DFT results

GeTiV (Pmm2) was studied in SevenNet-0 (machine-learned potential) (remark: doubtful: it relaxed to a cell whose proportions differ from the given one's by over 8%), where its V/N equals 15.2 Å3/atom.
Ge3Pb2Sn7 (P3m1) was studied in PET-MAD-S 1.6 (machine-learned potential), where its elastic stiffness c44 equals 17.46 GPa, its frequency of the highest optical mode at Γ in the computed cell equals 248.7 1/cm, its Voigt-Reuss-Hill Poisson ratio ν_VRH equals 0.301, its longitudinal wave speed cL in a polycrystal equals 3.378 km s⁻¹, its polycrystalline transverse sound velocity equals 1.803 km s⁻¹ and its Debye temperature from elastic constants equals 186.5 K.
AsLa2Te (R-3m) was studied in LDA, where its V/N equals 29.9 Å3/atom.
BiOsSb (Pmn2_1) was studied in GGA-PBEsol (remark: doubtful: the gap is so narrow that the bands may be inverted), where its average electron effective mass equals 0.71 m_e.
Within PET-MAD-S 1.6+D3(BJ) (machine-learned potential), Al2GaN4Sc (P-42m) (biaxially strained by +1.5% in the (001) plane) is found to have an average κL at 300 K of 79.22 W/(m K), a lattice thermal conductivity perpendicular to the c axis at 300 K of 80.11 W/(m K), a phonon thermal conductivity along the c-axis at 300 K of 77.45 W/(m K) and a κl,avg (300 K, no isotope scattering) of 81.35 W/(m K).
Within PET-OMat-S+D3(BJ) (machine-learned potential), PtS4Se2Te2Zr3 (P1) is found to have a minimum optical phonon frequency ω_min at the Γ point (imaginary modes negative) of 40.53 1/cm.
Within MS-PBEl, AgCdLiO2 (P3m1) is found to have a ΔEf of -0.74 eV/atom.
Within HSE06, VRhZn (P4/nmm) (-3% biaxial strain in the (001) plane) is found to have an E(ε) − E(0) of 25.10 meV/atom and an avg. in-plane stress (+ = tension) of -10.03 GPa.